Computed values

An O atom (bonded to 2 In and 1 Zn; 3.62 Å from the defect) at interstitial H (charge -1; as a hydroxyl; nearest metals Zn at 2.3 Å, In at 2.6 Å, In at 2.7 Å, In at 2.8 Å and Ga at 2.9 Å) in a-InGaZnO₄ (low density, 4.75 g/cc) was studied in r²SCAN (remark: such values missed their lab check; a learned potential made the glass; metals trap two of the electrons, and in HSE06 such forms are almost never as stable as charge +1; includes a lasting rearrangement of the glass), where its NQCC C_Q for ¹⁷O equals 4.51 MHz and its asymmetry parameter η of the electric field gradient tensor equals 0.67.